First-principles data

## La7Tl3N2 [Cmmm], neutral N vacancy, N-rich
r2SCAN results
formation energy: 3.96 eV

## hafnium titanium nitride Hf3TiN4 [R-3m], (01-18) surface
r2SCAN results
r2SCAN-calculated hydrogen adsorption energy ΔE_H: -0.73 eV
r2SCAN-calculated sulfur adsorption energy ΔE_S: -2.53 eV
r²SCAN adsorption energy difference ΔE_H* − ΔE_S*: 1.79 eV